BiHgSrRb (space group F-43m, No. 216) / r2SCAN+rVV10 / distance to the next valence band: 0.37 eV